PET-MAD-S 1.6 (machine-learned potential) predicts that Cs4BeP2 (space group R-3m) has an elastic constant C44 of 3.80 GPa, a polycrystalline Poisson's ratio ν (Hill average) of 0.374, an aggregate compressional wave velocity V_P of 2.428 km/s, a transverse sound velocity v_t of the polycrystalline aggregate of 1.089 km/s and a θ_D from the mean sound velocity of 106.6 K.
r2SCAN predicts that LaZnSi (space group P63/mmc) has an average volume per atom of 22.5 Å^3/atom.
r2SCAN gives Mg-site Li (Li_Mg) in trigonal MgLaNi2P2 (space group P-3m1) (1 out of 4) a cell parameter a of 3.977 Å, a cell length c of 6.904 Å, an avg. dopant–NN distance (12 neighbors) of 2.613 Å and a relative change in volume per atom of -1.517 %.
HISS predicts that a (001)-oriented monoclinic Hf3Se4 surface (space group C2/m) (slab thickness = 11.8 Å) (remark: doubtful: it includes the strain energy of another functional's geometry) has a surface energy σ of 1.31 J/m^2.
r2SCAN predicts that trigonal Nb3W2Mo4 (space group P-3m1) has a cell parameter a of 4.512 Å, a cell length c of 8.346 Å, a theoretical density of 11.62 g/cm3, a mean nearest-neighbor separation of 2.745 Å and a shortest interatomic distance of 2.741 Å.
PBEsol+DMFT gives cubic FeRhCoGa (space group F-43m) a long-time d-shell moment in the paramagnet (maximum over sites) of 2.808 Bohr magnetons and a largest instantaneous d-electron local moment of 2.965 Bohr magnetons.
HSE06+D3 gives a sheet of monoclinic HfZrTiS6 (space group Cm) (2 monolayers) a calculated E_gap of 1.44 eV.
r2SCAN+D3(BJ) predicts that a neutral Sc-on-Li antisite in LiScTi2O6 (space group R3) (40-atom cell) has a calculated maximum bandgap in the neighbourhood of the Fermi energy of 3.551 eV and a calculated gap between the highest occupied and lowest unoccupied levels of 0.000 eV.
r2SCAN+rVV10 predicts that a neutral missing H atom (v_H) (4-fold site) in tetragonal FrNaH2 (space group P4/nmm) (32-site supercell, all Δμ = 0 relative to the elemental phases) has a formation energy of 1.09 eV.
HSE12 predicts that triclinic Co2Pt3NiAu2 (space group P-1) has an electronic density of states near the Fermi level (within about 0.4 eV) of 0.265 states/eV per atom, a spin polarisation near the Fermi level of -13.74 % and a largest local magnetic moment (spin contribution) of 2.345 Bohr magnetons.
HSE06 gives Au substituting for Zn in CaZnIn5 (space group P4/mmm) (1 in 4) an electronic density of states near the Fermi level (within about 0.4 eV) of 0.379 states/eV per atom.
r2SCAN predicts that a (001)-oriented orthorhombic BaSn2O3 surface (space group Imma) (slab thickness = 10.3 Å) has a valence band maximum below the vacuum level of 4.50 eV.